La_Hf-Al_Zr in ordered Hf0.5Zr0.5O2 (space group Pc) (polar orthorhombic phase, Hf and Zr in alternate (001) planes, charge -1, spin 1/2, about C1 symmetry, nucleus: O with 2 Hf at 2.04 to 2.14 Å and 1 Zr at 2.16 Å, 4.6 Å from the atom with the most spin) was studied in r2SCAN on HSE06 geometries (remark: this charge is never the stable one), where its ¹⁷O quadrupolar coupling constant CQ equals 1.30 MHz and its N↑ − N↓ in the atom's Voronoi cell equals 0.036 electrons.
The etch step Cl2(g) → Cl (on a further Si) + Cl (on the site's neighbour Si), with the surface's Si-Si parted, and Si-H formed (the first reaction of Cl2 near the Si-Si back bond of (*GeH)(*Si)2SiH) on H-terminated Si0.5Ge0.5(100)-(2×1) with one H per dimer atom (near the site: one Si that starts bonded to Si at 2.35, Ge at 2.38, Ge at 2.40 and Ge at 2.41 Å, 1.22 nm² cell) was studied in transition-state theory on HSE06-D3(BJ)//r2SCAN+rVV10 (remark: r2SCAN+rVV10 missed its lab check on barriers; another bond may react more easily; its electronic state is in doubt; one random arrangement of the alloy; the path was followed in a higher electronic state), where its log10 reaction rate (s⁻¹ per free site, from gas, 1 Torr, 25 °C) equals -1.0, its log10 reaction rate (s⁻¹ per free site, from gas, 1 Torr, 250 °C) equals 0.7, its log10 reaction rate (s⁻¹ per free site, from gas, 1 Torr, 600 °C) equals 1.8, its log₁₀ of the surface reaction rate constant k (s⁻¹) from the adsorbed state at 25 °C equals 4.1, its log₁₀ of the surface reaction rate constant k (s⁻¹) from the adsorbed state at 250 °C equals 7.8 and its log₁₀ of the surface reaction rate constant k (s⁻¹) from the adsorbed state at 600 °C equals 9.7.